Relaxed structures from a DFT study of N on O's site near the interface of SiO2 on the polar faces of Al0.25Ga0.75N

They can include metastable forms and reference structures, such as a clean host or a free molecule. Learned potentials proposed many of the starting structures, and made any amorphous part.

A periodic cell (Al20Ga59H6N76O72Si33, charge -1), relaxed in r2SCAN:
266
Lattice="11.4786 0 0 -0.4415 11.4701 0 0.8757 -0.6175 24.9292" pbc="T T T"
N 8.537 7.154 0.532
N 2.336 8.811 0.491
N 5.462 7.979 0.63
N 9.451 4.139 0.691
N 3.347 5.72 0.738
N 0.204 6.433 0.738
N 6.279 4.889 0.761
N 7.818 10.377 0.846
N 4.627 11.054 0.844
N 1.958 0.425 0.882
N 10.447 1.132 0.942
N 7.266 1.895 0.86
N 4.162 2.671 0.945
N 1.087 3.395 0.864
N 10.792 9.554 0.878
Ga 4.147 9.307 1.225
Ga 8.073 5.388 1.263
Al 5.079 6.218 1.344
Ga 1.97 7.029 1.292
Ga 10.333 7.703 1.251
Ga 7.235 8.547 1.279
Al 1.105 10.066 1.273
Ga 6.782 0.08 1.352
Ga 3.804 0.828 1.396
Ga 9.057 2.372 1.396
Ga 2.849 3.974 1.425
Ga 11.199 4.687 1.355
Al 9.531 10.859 1.443
Al 0.667 1.652 1.466
Ga 5.941 3.157 1.487
N 10.333 7.721 3.236
N 1.157 9.989 3.215
N 6.844 0.101 3.342
N 0.682 1.649 3.337
N 11.224 4.688 3.304
N 8.092 5.445 3.254
N 5.066 6.23 3.273
N 2.02 7.014 3.283
N 7.213 8.495 3.255
N 4.154 9.201 3.287
N 9.505 10.799 3.323
N 3.759 0.88 3.374
N 9.028 2.407 3.352
N 5.956 3.206 3.411
N 2.864 4.006 3.37
Ga 1.994 0.328 3.903
Ga 10.379 1.129 3.931
Ga 9.447 4.209 3.928
Al 6.371 4.978 3.904
Al 3.321 5.759 3.905
Ga 0.22 6.48 3.886
Ga 8.565 7.227 3.88
Al 5.479 7.994 3.876
Al 2.437 8.763 3.901
Ga 10.844 9.505 3.866
Ga 7.717 10.283 3.911
Ga 4.628 11.015 3.894
Ga 7.262 1.879 3.966
Ga 4.173 2.668 3.97
Ga 1.091 3.439 3.954
N 6.389 4.974 5.811
N 3.289 5.765 5.821
N 8.592 7.245 5.846
N 5.483 8.028 5.804
N 2.46 8.745 5.842
N 10.84 9.515 5.829
N 1.986 0.341 5.853
N 10.38 1.121 5.878
N 7.251 1.853 5.912
N 4.17 2.667 5.917
N 1.054 3.451 5.894
N 9.507 4.222 5.885
N 0.253 6.452 5.872
N 7.692 10.315 5.881
N 4.658 11.011 5.907
Al 1.99 6.995 6.439
Ga 9.497 10.785 6.447
Al 6.829 0.095 6.464
Ga 3.754 0.845 6.472
Ga 0.68 1.63 6.484
Ga 9.038 2.408 6.452
Ga 5.959 3.194 6.489
Ga 2.834 3.973 6.47
Al 11.246 4.703 6.471
Ga 8.14 5.467 6.512
Ga 5.072 6.24 6.486
Ga 10.371 7.741 6.459
Ga 7.255 8.511 6.475
Al 4.202 9.26 6.457
Ga 1.12 10.034 6.478
N 6.84 0.118 8.373
N 3.723 0.894 8.442
N 0.722 1.585 8.434
N 9.036 2.401 8.376
N 2.86 3.935 8.413
N 11.253 4.678 8.367
N 2.002 6.986 8.354
N 10.359 7.765 8.414
N 7.234 8.485 8.441
N 4.254 9.231 8.41
N 9.513 10.775 8.397
N 5.926 3.227 8.451
N 8.098 5.447 8.478
N 5.126 6.228 8.48
N 1.145 10.1 8.454
Ga 10.377 1.128 8.948
Al 4.17 2.685 8.935
Ga 7.272 1.918 9.022
Ga 9.482 4.172 9.03
Ga 3.335 5.7 9.044
Ga 0.202 6.471 8.977
Ga 2.441 8.774 8.972
Ga 7.725 10.287 8.986
Ga 4.636 11.083 8.985
Al 2.018 0.374 9.096
Ga 1.09 3.391 9.071
Al 6.381 4.946 9.13
Ga 8.599 7.24 9.1
Al 5.542 7.971 9.077
Ga 10.859 9.53 9.07
N 10.351 1.154 10.85
N 4.132 2.73 10.77
N 9.494 4.106 10.947
N 0.255 6.511 10.911
N 7.766 10.299 10.924
N 7.304 1.923 10.982
N 1.037 3.303 11.033
N 3.271 5.74 11.026
N 8.624 7.239 11.044
N 5.513 8.015 11.046
N 2.483 8.735 10.973
N 4.621 11.05 10.993
N 2.038 0.398 11.054
N 6.365 4.924 11.099
N 10.901 9.569 11.053
Al 1.971 6.991 11.279
Al 4.21 9.284 11.308
Ga 9.534 10.845 11.388
Ga 6.879 0.126 11.546
Ga 3.85 1.008 11.541
Ga 11.258 4.688 11.549
Al 0.575 1.518 11.623
Al 9.066 2.37 11.575
Ga 5.857 3.076 11.568
Ga 8.209 5.409 11.644
Ga 2.808 3.898 11.652
Ga 7.335 8.539 11.694
Ga 5.037 6.202 11.804
Ga 10.406 7.753 11.758
Ga 1.193 10.075 11.752
O 5.011 1.94 13.017
O 11.584 0.774 13.163
H 2.873 3.841 13.171
O 6.909 -0.074 13.313
O 9.274 2.034 13.259
O 11.361 5.144 13.297
H 10.534 7.875 13.277
O 8.656 5.237 13.376
O 7.447 8.895 13.477
O 1.764 9.77 13.456
O 4.952 6.099 13.635
Si 10.21 0.971 14.036
Si 7.38 10.368 14.14
O 8.945 10.992 14.104
Si 10.038 5.234 14.199
O 3.175 7.761 14.484
Si 5.105 2.277 14.625
O 6.285 3.42 14.713
Si 2.664 9.297 14.695
O 4.013 10.217 14.712
Si 4.041 6.443 14.927
O 3.638 2.763 15.113
O 10.067 3.991 15.222
O 2.92 5.288 15.221
O 10.028 6.547 15.182
O 10.637 1.465 15.515
O 5.494 1.028 15.554
O 6.568 10.322 15.566
O 1.073 3.309 15.696
Si 2.615 3.806 15.812
O 7.645 5.618 15.836
Si 5.052 10.894 15.776
Si 10.996 2.969 16.024
Si 7.004 4.11 16.008
O 1.9 9.396 16.101
O 4.903 6.673 16.329
Si 8.849 6.67 16.265
O 8.539 8.267 16.483
O 10.854 9.607 16.639
O 8.008 3.041 16.69
O 5.782 4.326 17.055
O 4.468 10.569 17.25
Si 0.843 9.335 17.3
Si 9.388 9.391 17.303
O 2.901 3.813 17.38
O 8.545 10.763 17.515
O 10.492 3.06 17.579
Si 5.451 5.806 17.632
O 9.338 6.17 17.727
Si 8.921 2.965 18.038
O 0.892 7.875 18.028
O 1.229 10.51 18.366
O 6.794 6.292 18.452
O 4.274 5.636 18.719
Si 8.296 0.007 18.818
O 8.676 1.569 18.8
Si 3.029 4.593 18.77
O 9.755 8.94 18.823
Si 4.703 10.997 18.803
O 6.723 -0.195 18.857
Si 8.294 5.774 18.906
O 8.424 4.156 19.035
O 1.707 5.489 19.034
O 4.363 0.915 19.13
Si 1.259 7.01 19.359
O 3.274 3.402 19.819
O 4.241 9.752 19.755
Si 1.501 -0.394 19.887
O 1.995 1.133 20.091
O 2.505 7.75 20.066
Si 3.478 1.835 20.153
Si 9.763 9.845 20.177
O 8.417 10.745 20.171
O 8.78 6.467 20.273
O 11.45 6.867 20.337
O 10.98 10.903 20.28
Si 3.126 9.08 20.74
O 1.939 10.176 20.896
Si 10.039 7.106 21.073
O 9.831 8.706 21.301
O 6.032 0.021 21.642
O 4.246 1.901 21.569
O 3.598 8.696 22.236
Si 5.318 1.152 22.529
Ga 6.461 10.202 22.492
O 10.035 6.423 22.557
N 6.293 8.497 22.632
O 5.401 4.264 23.208
O 11.506 4.298 23.285
O 1.602 7.28 23.265
O 8.316 -0.572 23.416
O 10.342 1.891 23.378
O 6.427 1.974 23.374
O 8.822 4.013 23.377
O 2.799 4.674 23.378
O 1.696 0.846 23.504
O 7.43 6.186 23.482
O 4.314 0.367 23.608
O 4.653 6.666 23.584
Si 2.759 8.334 23.596
Ga 7.046 3.756 23.731
Ga 1.241 5.553 23.713
Si 8.961 6.719 23.733
Si 6.185 7.315 23.692
O 8.837 8.312 23.68
O 10.427 10.331 23.654
Si 10.267 3.433 23.801
O 2.012 9.796 23.786
Ga 11.418 0.567 23.89
Si 4.244 5.111 23.861
Si 2.846 -0.123 24.044
Si 8.93 9.867 24.011
H 8.082 1.243 24.764
H 1.997 2.767 24.768
H 11.615 9.028 24.786
H 5.157 2.051 24.857

A periodic cell (Al20Ga59H6N76O72Si33, charge -1), relaxed in r2SCAN:
266
Lattice="11.4786 0 0 -0.4415 11.4701 0 0.8757 -0.6175 24.9292" pbc="T T T"
N 2.293 8.858 0.446
N 8.556 7.06 0.604
N 4.52 11.085 0.617
N 9.426 4.123 0.724
N 3.332 5.78 0.674
N 0.193 6.459 0.711
N 5.471 7.947 0.749
N 1.024 3.398 0.83
N 6.241 4.907 0.775
N 10.726 9.559 0.819
N 7.713 10.257 0.848
N 1.831 0.426 0.858
N 10.31 1.085 0.892
N 7.199 1.985 0.945
N 4.113 2.712 0.964
Ga 6.778 0.105 1.205
Ga 4.108 9.31 1.227
Ga 3.688 0.868 1.325
Ga 11.161 4.712 1.334
Ga 8.041 5.348 1.313
Ga 1.941 7.055 1.262
Ga 10.302 7.703 1.256
Al 1.019 10.077 1.265
Al 0.528 1.65 1.416
Ga 9.003 2.369 1.426
Ga 2.782 4.016 1.37
Al 5.041 6.206 1.385
Ga 7.265 8.478 1.352
Al 9.402 10.812 1.383
Ga 5.875 3.201 1.538
N 10.282 7.718 3.238
N 4.099 9.229 3.239
N 1.084 9.988 3.191
N 6.755 0.096 3.267
N 3.694 0.871 3.3
N 0.595 1.65 3.295
N 2.792 4.019 3.329
N 11.166 4.7 3.289
N 8.03 5.429 3.295
N 5.003 6.221 3.296
N 1.975 7.023 3.258
N 7.166 8.465 3.308
N 9.424 10.785 3.287
N 8.97 2.401 3.374
N 5.886 3.219 3.451
Ga 1.92 0.337 3.859
Ga 10.306 1.106 3.914
Ga 7.19 1.861 3.946
Ga 4.095 2.669 3.938
Ga 1.023 3.437 3.921
Ga 9.395 4.199 3.937
Al 6.308 4.98 3.946
Al 3.258 5.756 3.903
Ga 0.171 6.485 3.875
Ga 8.519 7.212 3.909
Al 5.42 7.992 3.871
Al 2.374 8.773 3.876
Ga 10.763 9.508 3.851
Ga 7.632 10.285 3.885
Ga 4.569 11.038 3.888
N 1.922 0.345 5.816
N 6.316 4.981 5.842
N 3.225 5.76 5.815
N 5.404 8.03 5.792
N 2.392 8.745 5.813
N 10.764 9.517 5.811
N 10.31 1.109 5.861
N 7.18 1.842 5.902
N 4.098 2.658 5.888
N 0.989 3.446 5.866
N 9.441 4.214 5.889
N 0.185 6.453 5.859
N 8.522 7.244 5.869
N 7.611 10.315 5.869
N 4.586 11.016 5.879
Ga 8.97 2.395 6.443
Ga 2.77 3.964 6.45
Al 11.181 4.698 6.449
Al 1.922 6.989 6.419
Al 4.132 9.265 6.441
Ga 1.044 10.037 6.443
Ga 9.416 10.78 6.436
Al 6.754 0.091 6.469
Ga 3.688 0.844 6.459
Ga 0.604 1.627 6.457
Ga 5.888 3.187 6.479
Ga 8.077 5.463 6.521
Ga 5.002 6.254 6.505
Ga 10.302 7.746 6.453
Ga 7.17 8.512 6.485
N 11.182 4.669 8.34
N 1.927 6.965 8.329
N 6.753 0.109 8.376
N 3.665 0.889 8.428
N 0.643 1.582 8.41
N 8.972 2.386 8.372
N 5.859 3.229 8.444
N 2.805 3.923 8.393
N 10.274 7.772 8.408
N 4.172 9.235 8.365
N 1.06 10.097 8.419
N 9.431 10.769 8.382
N 8.033 5.444 8.479
N 5.055 6.249 8.508
N 7.128 8.482 8.463
Al 4.112 2.678 8.933
Ga 0.114 6.465 8.936
Ga 2.377 8.766 8.911
Al 1.95 0.373 9.029
Ga 10.303 1.104 8.961
Ga 7.203 1.91 9.014
Ga 1.028 3.393 9.03
Ga 9.414 4.164 9.013
Ga 3.271 5.686 9.031
Ga 7.65 10.284 8.992
Ga 4.555 11.046 9.015
Al 6.316 4.951 9.131
Ga 8.51 7.243 9.098
Al 5.417 8.013 9.147
Ga 10.77 9.539 9.06
N 4.084 2.726 10.776
N 10.299 1.12 10.871
N 9.434 4.103 10.93
N 0.15 6.491 10.864
N 2.356 8.692 10.856
N 7.687 10.291 10.916
N 1.984 0.389 10.987
N 7.255 1.914 10.97
N 0.993 3.309 10.979
N 3.2 5.723 11.025
N 8.533 7.244 11.045
N 4.529 11.022 11.014
N 6.315 4.932 11.099
N 5.339 8.082 11.146
N 10.817 9.577 11.067
Al 1.871 6.956 11.178
Ga 6.789 0.115 11.518
Ga 3.796 0.996 11.481
Al 0.547 1.542 11.55
Ga 11.199 4.673 11.513
Ga 1.163 10.052 11.542
Ga 9.427 10.833 11.518
Al 9.02 2.368 11.551
Ga 5.821 3.081 11.574
Ga 2.747 3.89 11.653
Ga 8.163 5.408 11.66
Ga 10.325 7.74 11.737
Ga 7.215 8.541 11.682
Al 3.94 9.337 11.668
Ga 4.976 6.218 11.796
O 5.098 1.985 13.033
O 2.718 9.728 13.126
O 11.72 0.956 13.17
O 9.311 2.128 13.246
H 2.803 3.771 13.171
O 6.947 -0.069 13.291
O 11.407 5.134 13.255
H 10.536 7.855 13.251
O 8.712 5.265 13.376
O 7.529 8.911 13.454
O 5.003 6.057 13.626
O 9.095 11.033 13.733
Si 10.303 1.077 13.95
Si 7.511 10.407 14.037
Si 10.103 5.233 14.184
Si 5.236 2.274 14.64
O 3.302 7.704 14.683
Si 3.031 9.287 14.707
O 6.414 3.414 14.77
Si 4.167 6.356 14.971
O 4.414 10.059 14.951
O 3.76 2.713 15.139
O 10.176 3.989 15.211
O 3.015 5.228 15.221
O 10.127 6.539 15.181
O 10.644 1.448 15.485
O 5.647 1.028 15.573
O 6.949 10.479 15.565
O 1.18 3.227 15.666
Si 2.712 3.747 15.804
O 1.898 9.571 15.831
O 7.795 5.558 15.906
Si 5.409 10.929 15.879
Si 11.093 2.943 15.997
Si 7.162 4.044 16.075
O 5.083 6.547 16.337
Si 8.985 6.644 16.304
O 8.661 8.237 16.542
O 8.17 2.961 16.733
O 10.929 9.651 16.67
O 5.968 4.237 17.16
Si 0.983 9.412 17.182
O 3.005 3.797 17.369
Si 9.486 9.369 17.383
O 4.943 10.59 17.38
O 10.66 3.047 17.566
Si 5.63 5.737 17.672
O 8.601 10.706 17.657
O 9.511 6.145 17.753
O 1.119 7.961 17.934
Si 9.107 2.928 18.072
O 1.438 10.561 18.253
O 6.961 6.256 18.491
Si 3.149 4.617 18.733
O 4.428 5.618 18.734
Si 5.399 -0.434 18.937
O 8.955 1.552 18.882
O 1.863 5.569 18.938
Si 8.469 5.741 18.931
O 9.893 8.887 18.875
Si 8.498 0.015 18.995
O 4.476 0.892 19.126
O 8.599 4.125 19.05
O 6.919 -0.017 19.213
Si 1.423 7.083 19.293
Si 1.689 -0.384 19.794
O 3.354 3.432 19.789
O 4.496 9.736 19.809
O 2.085 1.172 19.991
Si 3.566 1.861 20.083
O 2.65 7.817 20.053
Si 9.961 9.784 20.244
O 11.207 10.807 20.229
O 8.951 6.423 20.3
O 11.618 6.872 20.269
O 8.667 10.74 20.298
Si 3.319 9.12 20.749
O 2.188 10.272 20.821
Si 10.232 7.044 21.087
O 10.032 8.627 21.339
O 4.335 1.956 21.489
O 5.729 -0.196 22.122
O 3.723 8.705 22.279
O 10.213 6.302 22.547
Si 5.194 1.227 22.626
O 5.465 4.378 23.154
O 2.89 4.961 23.241
O 1.56 7.376 23.223
O 10.186 1.957 23.345
O 6.362 2.036 23.405
O 8.85 4.159 23.449
O 11.604 4.227 23.389
N 6.932 8.864 23.35
O 9.955 10.405 23.37
O 1.404 0.821 23.513
O 7.566 6.283 23.474
O 4.909 6.821 23.537
Ga 5.989 10.427 23.549
Si 2.715 8.422 23.564
O 2.016 9.894 23.645
O 4.02 0.763 23.721
Ga 1.247 5.621 23.679
Ga 11.095 0.495 23.817
Si 10.265 3.461 23.839
Ga 7.06 3.79 23.754
Si 4.34 5.284 23.791
Si 9.148 6.649 23.758
O 9.314 8.218 23.807
Si 6.413 7.386 23.878
Si 8.534 9.693 23.901
O 8.091 -0.325 23.955
Si 2.646 -0.02 24.029
H 1.884 2.763 24.733
H 11.497 8.969 24.725
H 8.061 1.314 24.846
H 5.137 2.125 24.884

A periodic cell (Al20Ga59H6N76O72Si33, charge +3), relaxed in r2SCAN:
266
Lattice="11.4786 0 0 -0.4415 11.4701 0 0.8757 -0.6175 24.9292" pbc="T T T"
N 8.399 7.208 0.437
N 9.372 4.145 0.637
N 5.348 7.963 0.573
N 2.291 8.75 0.582
N 6.204 4.881 0.723
N 3.256 5.681 0.733
N 0.118 6.416 0.676
N 1.878 0.329 0.809
N 7.194 1.877 0.83
N 1.01 3.348 0.818
N 10.744 9.535 0.812
N 7.737 10.335 0.797
N 10.368 1.101 0.871
N 4.09 2.641 0.94
N 4.559 11.011 0.922
Ga 8 5.394 1.222
Ga 10.248 7.688 1.206
Ga 11.123 4.658 1.321
Ga 1.863 6.957 1.342
Ga 7.149 8.522 1.287
Ga 4.056 9.244 1.331
Al 1.033 10.011 1.325
Ga 6.752 0.08 1.366
Ga 3.686 0.818 1.387
Al 0.592 1.598 1.411
Ga 8.999 2.367 1.353
Ga 2.757 3.925 1.433
Al 4.988 6.164 1.35
Al 9.466 10.833 1.398
Ga 5.873 3.145 1.476
N 8.011 5.435 3.211
N 10.243 7.7 3.187
N 7.119 8.474 3.23
N 1.074 9.959 3.225
N 6.758 0.077 3.327
N 0.608 1.612 3.285
N 8.954 2.384 3.305
N 11.148 4.664 3.264
N 4.983 6.212 3.253
N 1.933 6.979 3.292
N 4.079 9.182 3.302
N 9.418 10.771 3.275
N 3.681 0.843 3.35
N 5.883 3.189 3.391
N 2.786 3.976 3.358
Ga 1.905 0.305 3.911
Ga 10.301 1.104 3.905
Ga 1.005 3.405 3.936
Ga 9.368 4.187 3.901
Al 6.297 4.961 3.902
Al 3.241 5.725 3.918
Ga 0.12 6.452 3.884
Ga 8.485 7.206 3.873
Al 5.407 7.959 3.9
Al 2.343 8.729 3.925
Ga 10.747 9.479 3.862
Ga 7.647 10.254 3.914
Ga 4.55 11.002 3.938
Ga 7.197 1.871 3.959
Ga 4.101 2.647 3.963
N 1.913 0.325 5.849
N 10.299 1.098 5.846
N 6.305 4.96 5.803
N 3.216 5.742 5.818
N 8.502 7.235 5.832
N 5.4 8.007 5.8
N 2.378 8.722 5.84
N 10.75 9.499 5.81
N 7.175 1.828 5.898
N 4.098 2.638 5.899
N 0.974 3.428 5.87
N 9.421 4.199 5.853
N 0.159 6.438 5.854
N 7.607 10.293 5.871
N 4.58 10.994 5.901
Ga 8.966 2.385 6.449
Al 11.161 4.682 6.447
Al 1.906 6.964 6.434
Ga 9.414 10.77 6.449
Al 6.749 0.075 6.486
Ga 3.682 0.827 6.491
Ga 0.591 1.612 6.477
Ga 5.884 3.177 6.488
Ga 2.76 3.946 6.458
Ga 8.061 5.45 6.5
Ga 4.994 6.227 6.515
Ga 10.279 7.731 6.458
Ga 7.16 8.491 6.503
Al 4.122 9.239 6.47
Ga 1.03 10.012 6.474
N 11.168 4.664 8.337
N 1.914 6.953 8.339
N 6.751 0.097 8.386
N 3.66 0.878 8.446
N 0.632 1.57 8.421
N 8.964 2.377 8.373
N 5.853 3.216 8.444
N 2.796 3.911 8.398
N 10.261 7.77 8.413
N 4.163 9.223 8.385
N 1.049 10.083 8.438
N 9.425 10.761 8.391
N 8.023 5.439 8.459
N 5.046 6.237 8.509
N 7.121 8.476 8.471
Al 4.105 2.666 8.945
Ga 0.108 6.458 8.938
Ga 2.367 8.753 8.944
Ga 10.296 1.095 8.983
Ga 7.196 1.899 9.029
Ga 1.019 3.382 9.028
Ga 9.402 4.16 9.012
Ga 3.26 5.677 9.043
Ga 7.649 10.277 9.019
Ga 4.55 11.035 9.041
Al 1.943 0.362 9.057
Al 6.309 4.941 9.132
Ga 8.502 7.231 9.098
Ga 10.767 9.534 9.09
Al 5.407 8.001 9.166
N 4.072 2.733 10.79
N 10.287 1.119 10.886
N 9.427 4.103 10.929
N 0.13 6.507 10.869
N 2.348 8.688 10.885
N 7.685 10.292 10.937
N 1.98 0.395 11.003
N 7.245 1.914 10.978
N 0.976 3.314 10.979
N 3.188 5.719 11.038
N 8.516 7.254 11.048
N 4.524 11.026 11.033
N 6.312 4.927 11.09
N 10.819 9.592 11.107
Al 1.861 6.957 11.22
N 5.335 8.08 11.16
Ga 6.778 0.117 11.543
Ga 3.788 1 11.517
Ga 11.19 4.677 11.512
Al 0.541 1.541 11.565
Al 9.005 2.367 11.573
Ga 5.814 3.085 11.594
Ga 2.736 3.893 11.645
Ga 1.182 10.067 11.622
Ga 9.415 10.84 11.584
Ga 8.136 5.41 11.66
Ga 10.307 7.746 11.717
Ga 7.196 8.549 11.716
Al 3.933 9.341 11.682
Ga 4.972 6.215 11.806
O 5.08 2.007 13.041
O 2.652 9.811 13.126
O 11.714 0.953 13.18
H 2.721 3.746 13.176
O 11.428 5.163 13.24
O 6.963 -0.045 13.311
O 9.317 2.149 13.261
H 10.454 7.883 13.257
O 8.739 5.273 13.355
O 7.533 8.934 13.478
O 5.047 5.993 13.619
O 9.101 11.05 13.751
Si 10.307 1.101 13.974
Si 7.515 10.431 14.074
Si 10.13 5.259 14.176
O 3.373 7.739 14.484
Si 5.236 2.333 14.647
O 6.428 3.462 14.737
Si 3.063 9.307 14.674
Si 4.18 6.387 14.923
O 4.44 10.105 14.868
O 10.143 6.592 15.134
O 3.777 2.807 15.163
O 10.189 4.035 15.21
O 2.994 5.301 15.195
O 10.651 1.491 15.501
O 5.643 1.081 15.569
O 1.186 3.268 15.636
O 6.944 10.521 15.599
Si 2.7 3.827 15.806
Si 5.389 10.977 15.845
O 7.795 5.65 15.853
O 2.039 9.485 15.909
Si 11.11 2.987 15.999
Si 7.158 4.131 16.032
O 5.057 6.64 16.303
Si 8.993 6.719 16.261
O 8.74 8.327 16.495
O 8.175 3.071 16.709
O 11.092 9.606 16.691
O 5.953 4.332 17.107
Si 1.122 9.355 17.248
Si 9.615 9.41 17.343
O 4.843 10.638 17.327
O 2.919 3.921 17.382
O 10.671 3.13 17.561
Si 5.614 5.826 17.631
O 8.821 10.808 17.579
O 9.507 6.223 17.717
Si 9.11 3.033 18.043
O 1.233 7.924 18.054
O 1.584 10.492 18.334
O 6.951 6.344 18.453
O 4.417 5.707 18.706
O 8.936 1.649 18.837
Si 3.179 4.656 18.769
Si 5.481 -0.416 18.87
Si 8.609 0.089 18.872
Si 8.455 5.822 18.889
O 9.96 8.937 18.865
O 7.039 -0.122 19.024
O 8.598 4.214 19.04
O 4.604 0.898 19.229
O 1.892 5.547 19.189
Si 1.466 7.077 19.436
O 4.675 9.681 19.748
Si 1.832 -0.403 19.847
O 3.512 3.434 19.756
O 2.166 1.167 19.986
Si 3.631 1.877 20.113
O 2.717 7.805 20.225
Si 10.033 9.861 20.201
O 8.773 10.87 20.231
O 8.936 6.519 20.264
O 11.368 10.749 20.328
O 11.627 6.989 20.401
Si 3.49 9.126 20.673
O 2.424 10.309 20.882
Si 10.169 7.171 21.076
O 9.933 8.751 21.353
O 5.923 0.05 21.613
O 4.211 1.973 21.621
O 4.151 8.681 22.29
Ga 6.377 10.258 22.41
Si 5.251 1.189 22.545
O 10.021 6.557 22.606
N 5.619 8.591 22.642
O 11.415 4.316 23.2
O 5.379 4.403 23.201
O 1.799 7.184 23.162
O 10.273 1.889 23.348
O 8.748 4.081 23.341
O 7.254 6.271 23.299
O 1.631 0.612 23.391
O 6.374 1.997 23.375
O 2.713 4.537 23.384
O 7.694 10.859 23.409
O 8.359 8.358 23.503
O 4.303 0.364 23.637
O 4.409 6.7 23.614
Si 8.812 6.775 23.648
O 2.297 9.641 23.594
O 10.274 10.292 23.599
Si 10.191 3.445 23.744
Ga 6.987 3.747 23.709
Ga 1.187 5.514 23.657
Si 5.997 7.249 23.73
Si 2.95 8.133 23.709
Ga 11.344 0.531 23.823
Si 4.117 5.037 23.885
Si 2.838 -0.254 23.967
Si 8.797 9.843 23.98
H 7.995 1.237 24.736
H 1.947 2.758 24.723
H 11.599 9.006 24.719
H 5.066 2.023 24.855
